* Ba3Ga2Si4 in C2/m, (001) surface, 8.8 Å film: DFT (LDA) (remark: doubtful: it includes the strain energy of another functional's geometry) surface energy 0.75 J/m2
* Sn₃Se₄ in C2/m, no. 12: DFT (LDA) density of states within about 0.4 eV of the Fermi level 0.506 states/eV per atom
* Ca₃SeC₃(112̄0) slab in P6̄m2, no. 187, 6.1 Å thick film: TASK electron affinity 1.25 eV
* Pd₆AuZn₂(001) slab in Fmmm, no. 69, 12.0 Å thick film: DFT (PBEsol) work function 5.05 eV
* chalcopyrite CuAlSe₂, copper-site nickel (Ni_Cu), doped with 10% nickel: DFT (PBEsol) net spin moment of the cell 1 μB, largest spin moment on one atom 0.668 μB
* In₄NPAs₂ in P4̄2m, no. 111, arsenic-site sulfur (S_As), 1-in-8 replacement: DFT (LDA) density of states within about 0.4 eV of the Fermi level 0.099 states/eV per atom
* In2AsSb in P4/nmm, (100) surface, 11.3 Å film: DFT (LDA) (remark: doubtful: it includes the strain energy of another functional's geometry) surface energy 0.51 J/m2
* V6MoWMn8 in Fmmm: rMS-RPBEl density of states within about 0.4 eV of the Fermi level 0.620 states/eV per atom
* ordered Ta₀.₅Nb₀.₅C(100) slab in P4/nmm, no. 129, 9.4 Å thick film: r2SCAN+SOC density of states within about 0.2 eV of the Fermi level 0.350 states/eV per atom
* Na₉TaV₂Te₁₂ in P3m1, no. 156: r2SCAN+D3(BJ)-ATM hole mass (harmonic mean over directions) 0.383 m_e
* AgInSeTe in R3m, no. 160, tellurium-site bromine (Br_Te), 1-in-7 replacement: DFT (PBEsol) lattice constant a 4.442 Å, lattice constant c 21.46 Å, mean distance from the doped site to its 4 nearest neighbours 2.752 Å, change in volume per atom 0.409 %
* Ti₄AuSiN₂ in P6̄m2, no. 187, silicon-site germanium (Ge_Si), 1-in-4 replacement: DFT (PBEsol) density of states within about 0.4 eV of the Fermi level 0.499 states/eV per atom
* BaTiNiAs₂ in I4̄m2, no. 119, neutral antisite nickel on the titanium sublattice (Ni_Ti), supercell size: 25 atoms, reference: pure elements: DFT (r2SCAN) formation energy 2.01 eV
* Ti₃Zn₃N in Fd3̄m, no. 227: TM density of states within about 0.4 eV of the Fermi level 0.700 states/eV per atom
* Fe₃PdNi₄ in Pmma, no. 51, neutral iron vacancy (V_Fe) (site 2 of 3), supercell size: 32 atoms: DFT (r2SCAN) mean outward shift of the defect site's first shell of neighbours -0.037 Å, largest shift of a host atom 0.163 Å
* TaMoNiAl in F-43m, (110) surface, 8.7 Å film: vdW-DF3-opt2 (remark: doubtful: it includes the strain energy of another functional's geometry) surface energy 2.34 J/m2
* TiMoS₂SeTe in Pm, no. 6: r2SCAN+D3(BJ) lattice constant a 5.907 Å, lattice constant b 3.358 Å, lattice constant c 6.656 Å, density 5.477 g/cm³, mean distance to the nearest neighbour 2.478 Å, mean distance from Mo to its 6 nearest neighbours 2.549 Å
* TaMoS₂Se₂ in P2/m, no. 10, isolated sheet, 2 monolayers: r2SCAN+SOC density of states within about 0.2 eV of the Fermi level 0.470 states/eV per atom
* Ta2O5 in Pbam: DFT (PBEsol) hole mass (harmonic mean over directions) 4.911 m_e
* BaAu₂(110) slab in I4₁/amd, no. 141, 4.7 Å thick film: vdW-DF (remark: doubtful: it includes the strain energy of another functional's geometry) surface energy 0.67 J/m2
* La3Bi7 in Cmmm: DFT (PBEsol) lowest optical phonon at the zone centre (negative if imaginary) 19.38 cm⁻¹
* TiMo₃S₂Te₆ in P3m1, no. 156, tellurium-site arsenic (As_Te) (site 1 of 6), 1-in-24 replacement: DFT (LDA) density of states within about 0.4 eV of the Fermi level 0.309 states/eV per atom
* Zr₆PdSe₂(101̄0) slab in P6̄2m, no. 189, 6.4 Å thick film: HISS density of states within about 0.2 eV of the Fermi level 1.085 states/eV per atom
* NaLi₂LaP₂(112̄0) slab in P3̄m1, no. 164, 8.6 Å thick film: DFT (r2SCAN) electron affinity 2.35 eV
* K3F2Br in Immm, (100) surface, 4.3 Å film: DFT (PBEsol) electron affinity 1.13 eV
* cotunnite-type MnF₂(001) slab in Pnma, no. 62, 3.4 Å thick film: vdW-DF2 (remark: not the ground state) net magnetic moment 1.67 μB/atom
* Cs2PtF6 in Fm-3m, (110) surface, 9.5 Å film: DFT (PBEsol) ionization energy 6.50 eV
* HfZrSSe₃, isolated sheet: HISS (remark: doubtful) ionization energy 6.72 eV
* Ge2SeTe in R3m, neutral Ge-on-Se antisite, 28-atom cell: r2SCAN+rVV10 mean outward shift of the defect site's first shell of neighbours -0.111 Å, largest shift of a host atom 0.122 Å
* HfPdAgAl in F4̄3m, no. 216, aluminum-site germanium (Ge_Al), 1-in-8 replacement: r2SCAN+SOC density of states within about 0.4 eV of the Fermi level 0.346 states/eV per atom
* MnAu4Ag in P4/mmm, (101) surface, 6.3 Å film: DFT (PBEsol) (remark: not the ground state) surface energy 1.43 J/m2
* Zr₂TiTe₆, neutral antisite zirconium on the tellurium sublattice (Zr_Te) (next to 2 Ti and 1 Zr) in a sheet, supercell size: 27 atoms, reference: pure elements: r2SCAN+SOC (remark: doubtful: it includes the strain energy of another functional's geometry) formation energy 2.68 eV